Computed values

* Zr3N (R-3c, No. 167): r²SCAN bulk modulus B 140 GPa